Calculated properties

* amorphous In-Ga-Zn oxide (In:Ga:Zn = 4:2:3), O atom (bonded to 3 In; 3.51 Å from the defect) at an O vacancy holding one H (charge -1; as H on metal; the missing O was bonded to 3 In and 1 Zn; nearest metals In at 2.0 Å, In at 2.0 Å, Zn at 2.3 Å, In at 2.7 Å and Zn at 3.2 Å): LAK on r²SCAN geometries (remark: such values missed their lab check; a learned potential made the glass; it may ionize in a larger cell; metals trap two of the electrons, and in HSE06 such forms are almost never as stable as charge +1) quadrupole coupling C_Q of ¹⁷O 3.51 MHz
* amorphous mixed oxide of indium, gallium and zinc in the atomic proportions 3:1:1, O atom (bonded to 2 In and 1 Ga at 1.83 to 2.12 Å), pristine structure from quench run 5: HSE06 on r²SCAN geometries (remark: such values missed their lab check; a learned potential made the glass) quadrupole coupling C_Q of ¹⁷O 2.96 MHz
* non-crystalline In-Zn oxide of metal composition In:Zn = 5:1, O atom (bonded to 4 In; 3.58 Å from the defect) at interstitial H (charge +1; as a hydroxyl; nearest metals In at 2.6 Å, In at 2.7 Å, In at 2.8 Å, In at 2.9 Å and In at 3.0 Å): HSE06 on r²SCAN geometries (remark: such values missed their lab check; a learned potential made the glass) quadrupole coupling C_Q of ¹⁷O 1.91 MHz
* non-crystalline In-Zn oxide of metal composition In:Zn = 1:2, O atom (bonded to 1 In and 3 Zn; 3.81 Å from the defect) at interstitial H (charge +1; as a hydroxyl; nearest metals Zn at 2.3 Å, Zn at 2.4 Å, Zn at 2.5 Å, In at 2.6 Å and Zn at 2.7 Å): HSE06 on r²SCAN geometries (remark: such values missed their lab check; a learned potential made the glass; includes a lasting rearrangement of the glass) quadrupole coupling C_Q of ¹⁷O -2.48 MHz